Within DFT-r2SCAN, LaSc$_2$Au$_3$ [P4/mmm] is found to have a bulk modulus of 98 GPa.